Si3GeC4 (Cm), Cm-ordered, unlike-pair fraction 38% / r²SCAN / energy per atom referenced to the Cm-ordered phase with 42% unlike pairs -2.440 meV atom⁻¹
Ga5NPAs3 (P1), P1-ordered, unlike-pair fraction 45% / HSE / energy per atom referenced to the Cm-ordered phase with 42% unlike pairs 2.164 meV atom⁻¹
W2MoSe3STe2 (P1), P1-ordered, unlike-pair fraction 46% / LDA (remark: doubtful: it includes the strain energy of another functional's geometry) / energy per atom referenced to the Cm-ordered phase with 42% unlike pairs 5.853 meV atom⁻¹
Ga2AlB2As5 (P1) / MS1 (remark: doubtful: it includes the strain energy of another functional's geometry) / energy per atom referenced to the Cm-ordered phase with 42% unlike pairs -2.255 meV atom⁻¹
MgZn3Se4 (Cm), Cm-ordered, unlike-pair fraction 46% / r²SCAN / energy per atom referenced to the Cm-ordered phase with 42% unlike pairs -1.318 meV atom⁻¹